crystal, space group, system, method, remark, result
ordered W0.5Mo0.5S1.5Se0.5, P3m1, -, HSE, -, calculated largest E_g near the Fermi energy 1.345 eV; calculated energy gap between occupied and unoccupied states 1.345 eV
ordered Cd0.25Zn0.75S, P3m1, "neutral sulfur vacancy (site 2 of 4), 32-site supercell, all Δμ = 0 relative to the elemental phases", PET-OMat-S+D3(BJ) (machine-learned potential), -, formation enthalpy 3.94 eV
ordered Si0.25Ge0.75C, P-43m, "bismuth at the silicon position, substituted fraction x = 1/4", HSE, doubtful, net spin magnetisation per cell 0.249 μB; maximum local spin moment 0.031 μB
scandium aluminate, R3c, "germanium at the aluminum position, substituted fraction x = 1/8", DFT-LDA, -, net spin magnetisation per cell 1 μB; maximum local spin moment 0.538 μB
MoSSe, P3m1, "neutral selenium vacancy (site 2 of 4), 36-site supercell, all Δμ = 0 relative to the elemental phases", PET-OMat-S+D3(BJ) (machine-learned potential), -, formation enthalpy 3.05 eV
PbSnSe2Te, R3m, "bromine at the tellurium position, substituted fraction x = 1/7", rVV10, -, N(E) within ~0.4 eV of E_F 0.498 states/eV per atom
(110) tetragonal lithium indium oxide surface, -, film 7.7 angstroms in thickness, GGA-PBEsol, -, E_vac − E_CBM 3.78 eV
ordered W0.5Mo0.5SeTe, P3m1, -, GGA-PBE, -, calculated largest E_g near the Fermi energy 0.394 eV; calculated energy gap between occupied and unoccupied states 0.394 eV